Calculated properties

r2SCAN+rVV10 predicts that PdNi2Tl in P4/mmm has a formation energy of 0.11 eV per atom. DFT-PBEsol gives As<sub>4</sub>Ga<sub>3</sub>In<sub>3</sub>Sb<sub>2</sub> in P3m1, no. 156 a formation energy of -0.15 eV per atom. DFT-r2SCAN predicts that Ge2BiSbSe5 in Cm (remark: without LO-TO splitting) has a highest Γ-point phonon frequency of 209 1/cm. HISS gives LaHgHfAs3 in P21/m an atomic volume of 23.4 Å3/atom. MS-B86bl predicts that AgSn<sub>2</sub> in Fm-3m, no. 225 (under biaxial strain of +0.8% in the (111) plane) (remark: doubtful) has an electronic DOS in a window of about ±0.2 eV centered on the Fermi energy of 0.502 states/eV per atom and a Fermi velocity averaged over the Fermi surface of 10.47 10⁵ m/s. DFT-r2SCAN predicts that CdMgTe<sub>4</sub>Zn<sub>2</sub> in R3m, no. 160 (remark: without LO-TO splitting) has a highest Γ-point phonon frequency of 277 1/cm. DFT-r2SCAN gives Hg<sub>4</sub>S<sub>3</sub>Se in P3m1, no. 156 a lowest q = 0 optical phonon frequency ν<sub>opt</sub> (minus sign if imaginary) of 17.99 1/cm. PET-OMat-S (machine-learned potential) predicts that IrMoTiZr in F-43m, no. 216 has a B<sub>0</sub> of 191 GPa. DFT-HSE06 gives MgNb<sub>2</sub>Ti in P4/mmm, no. 123 (at the lattice parameters of MgZr<sub>2</sub>Ti) an electronic DOS in a window of about ±0.2 eV centered on the Fermi energy of 1.108 states/eV per atom and a Fermi velocity averaged over the Fermi surface of 2.405 10⁵ m/s. r2SCAN+D3(BJ)-ATM gives As<sub>6</sub>In<sub>7</sub>P in R3m, no. 160 (-2% strain applied along the [11-20] axis) (remark: doubtful: the gap is so narrow that the bands may be crossed or inverted) a calculated band gap E<sub>g</sub> of 0.11 eV. DFT-r2SCAN predicts that Al<sub>2</sub>GaN<sub>3</sub> in I4/mmm, no. 139 ((001)-plane biaxial strain: -2.4%, cell clamped out of plane) has a ⟨d<sub>NN</sub>⟩ of 2.002 Å, a minimum first-shell coordination distance d<sub>min</sub> of Al of 2.002 Å and a d<sub>max</sub> from Al to its first coordination shell of 2.069 Å. DFT-HSE06 predicts that H<sub>6</sub>RbRuY in F-43m, no. 216 has a calculated band gap E<sub>g</sub> of 3.44 eV. r2SCAN+D3(BJ)-ATM gives potassium niobium oxide in Amm2, no. 38 a lowest q = 0 optical phonon frequency ν<sub>opt</sub> (minus sign if imaginary) of -48.33 1/cm, a relative permittivity ε<sub>r</sub> (electronic contribution, averaged over directions) of 4.956 and a zero-frequency electronic refractive index (directional average) of 2.226. In experiments on it, the electronic permittivity is 4.69 and the refractive index is 2.2 (single crystal, at 633 nm). WC predicts that NaAcSbH in P-6m2 (+2% uniaxial strain along [0001]) has a calculated band gap E<sub>g</sub> of 0.88 eV. HSE06+BSE predicts that Hf<sub>3</sub>O<sub>8</sub>Si in I-42m, no. 121 has an electron–hole binding energy of the lowest direct excitonic state of 0.810 eV, a lowest dipole-allowed exciton energy of 6.035 eV and a n at 589 nm including e–h interaction of 2.123. DFT-r2SCAN predicts that KAgF2 in P63/mmc has a static dielectric constant ε<sub>0</sub> of 7.6.